Fe12P7Sm2 (space group P-6); PBE; heat of formation -0.70 eV/atom